DFT results

AgInSe₂ in #166 / HSE06 hybrid DFT (remark: doubtful: the average over energy may be far from the value at the Fermi level itself, and can even change the other way) / DOS within ~0.4 eV of E_F 0.221 states/eV per atom
Sr₈ZnBi₅ in #82 / HISS / DOS within ~0.4 eV of E_F 0.345 states/eV per atom
ordered PtS₁.₅Se₀.₅ in #10, 2D form, 1-layer slab / r2SCAN meta-GGA / calculated energy band gap 1.85 eV
Na₂ZnSn₂S₆ in #43, point defect Sb_Sn, substituted fraction x = 1/8 / DFT (PBEsol) (remark: doubtful: the cell, or its vacuum, may be too small for this result) / substitution energy E_sub 1.26 eV
RuAsSe in #4 / PET-OMat-S (machine-learned potential) / min. optical phonon freq. at Γ (imag. as negative) 107.2 cm-1
CsGdMnSe3 in Cmcm, I substituting for Se (next to 2 Mn), 1 in 18 / DFT (PBEsol) (remark: not the ground state) / substitution energy E_sub 0.75 eV
SrNiAl₂(110) slab in #63, 7.7 Å thick film / r²SCAN+rVV10 / surface energy 1.25 J/m^2
Sr₂PtNiO₆ in #148, point defect La_Sr, substituted fraction x = 1/6 / TASK / DOS within ~0.4 eV of E_F 0.578 states/eV per atom / spin polarization near the Fermi level -56.18 % / net μ_spin per cell 10.93 μ_B / maximum site-projected spin moment 1.828 μ_B
Mg₃CdZn₂Se₆ in #8, point defect V_Mg× (site 3 of 3), periodic cell with 36 atoms / DFT (PBEsol) (remark: doubtful: the moment doesn't fit the electron count, so bands are partly filled on this k-mesh) / net μ_spin per cell 1.254 μ_B / maximum site-projected spin moment 0.161 μ_B
Cu₂AlTeSe₂(110) slab in #36, 11.9 Å thick film / WC / DOS within ~0.2 eV of E_F 0.624 states/eV per atom
La₃Cr₂N₆ in #139 / DFT (PBEsol) (remark: doubtful) / maximum site-projected spin moment 0.000 μ_B / spin polarization near the Fermi level 19.28 %
TlSbTeO₆(112̄0) slab in #149, 10.6 Å thick film / EV93 / ionisation energy 6.74 eV
Fr₂PdH₆(110) slab in #225, 9.6 Å thick film / r2SCAN meta-GGA / ionisation energy 5.17 eV
CuAlBr₄ in #112, point defect Sn_Al, substituted fraction x = 1/4 / r2SCAN meta-GGA (remark: doubtful) / net μ_spin per cell 0.331 μ_B / maximum site-projected spin moment 0.061 μ_B
MgMn₂P₂O₈F₂ in #2 / r2SCAN meta-GGA / maximum site-projected spin moment 3.482 μ_B
ordered SnS₀.₂₅Se₁.₇₅ in #8, 2D form, 2L / rVV10 (remark: doubtful) / EA 5.52 eV
α-CdP₂, point defect Sn_P (site 2 of 2), substituted fraction x = 1/16 / SevenNet-0+D3(BJ) (machine-learned potential) / substitution energy E_sub 0.76 eV
NbNiAl₂(100) slab in #119, 3.8 Å thick film / HSE06 hybrid DFT (remark: doubtful: it includes the strain energy of another functional's geometry) / surface energy 1.83 J/m^2
LaB₈ in #191 / HSE06 hybrid DFT / DOS within ~0.4 eV of E_F 0.282 states/eV per atom
RbAlO₂ in #122 / rMS-RPBEl / m_e* 0.39 mₑ
FeCo₈Ni in #6, point defect Ag_Fe, substituted fraction x = 1/4 / GAM / DOS within ~0.4 eV of E_F 0.966 states/eV per atom / spin polarization near the Fermi level -73.36 % / net μ_spin per cell 66.35 μ_B / maximum site-projected spin moment 2.741 μ_B
marcasite FeS2 in Pnnm / r2SCAN meta-GGA / formation energy from the elements -0.54 eV per atom [lab value: formation enthalpy -169.5 kJ/mol, or -0.5856 eV/atom (marcasite, 298.15 K)]
K₂CdO₂(010) slab in #60, 9.2 Å thick film / r2SCAN meta-GGA / ionisation energy 3.41 eV
Ti2Rh in I4/mmm, Ru substituting for Rh, 1 in 9 / TM (remark: doubtful: it includes the strain energy of another functional's geometry) / substitution energy E_sub 0.22 eV